First-principles data

* K$_{2}$TeBr$_{4}$I$_{2}$ in No. 87, -3% biaxial strain in the (001) plane: LDA calculated energy gap 1.84 eV